Crystal & Case & Theory & Remark & Energy relative to the polar Pca21 film [meV per formula unit] \\
\hline
La-doped polar orthorhombic ZrO2 (Pca2₁) with La on 12.5% of cation sites and charge-compensating vacancies on 3.12% of O sites & epitaxially strained to the (001) plane of the polar phase at +2% biaxial strain, in its own lowest-energy orientation, single Zr28La4O62 SQS & DFT (PBEsol) & not checked against measurements; the polar phase is strongly distorted; the best-oriented polar phase is strongly distorted & -14.9 \\
monoclinic P21/c ZrO2 with 3.12% anion-site N doping and 1.56% of O sites vacant for charge compensation & clamping: polar-phase (001) plane at +2% biaxial strain, orientation: lowest in energy for this phase, cell: Zr32O61N2 & DFT (r2SCAN) & not checked against measurements & -88.1 \\
Al-doped polar orthorhombic Hf0.5Zr0.5O2 (Pca2₁) with Al on 6.25% of cation sites and charge-compensating vacancies on 1.56% of O sites & epitaxially strained to the (001) plane of the polar phase at +1% biaxial strain, in its own lowest-energy orientation, single Hf15Zr15Al2O63 SQS & DFT (LDA) & not checked against measurements & -4.6 \\
monoclinic (P21/c) Hf0.5Zr0.5O2 with Gd on 12.5% of the cation sites and compensating vacancies on 3.12% of the O sites & clamped to the polar phase's (001) plane at -2% biaxial strain, in its own lowest orientation, one quasi-random Hf14Zr14Gd4O62 cell & HSE06 on r2SCAN+rVV10 geometries & not checked against measurements & -17.7 \\
polar orthorhombic (Pca21) HfO2 with Gd on 6.25% of the cation sites and compensating vacancies on 1.56% of the O sites & clamped to the polar phase's (001) plane at -3% biaxial strain, in its own lowest orientation, one quasi-random Hf30Gd2O63 cell & HSE06 on r2SCAN+rVV10 geometries & not checked against measurements & -71.7 \\
vacancy-compensated Y-doped ZrO2 in the antipolar Pbca structure, 12.5% Y on cation sites, 3.12% V_O on O sites & epitaxially strained to the (111) plane of the polar phase at +2% biaxial strain, in its own lowest-energy orientation, single Zr28Y4O62 SQS & DFT (PBEsol) & not checked against measurements; the polar phase is strongly distorted; a more distorted form of the stress-free polar phase is lower & -22.5 \\
tetragonal (P42/nmc) ZrO2 with Nd on 6.25% of the cation sites and compensating vacancies on 1.56% of the O sites & clamped to the polar phase's (111) plane at +2% biaxial strain, in its own lowest orientation, one quasi-random Zr30Nd2O63 cell & DFT (LDA) & the same calculation in r2SCAN+rVV10 missed its lab check; the tetragonal cell is distorted, and is tetragonal only on average & -21.6 \\
La-doped polar orthorhombic ZrO2 (Pca2₁) with La on 6.25% of cation sites and charge-compensating vacancies on 1.56% of O sites & epitaxially strained to the (001) plane of the polar phase at +2% biaxial strain, in its own lowest-energy orientation, single Zr30La2O63 SQS & r2SCAN+rVV10 & not checked against measurements & -14.1 \\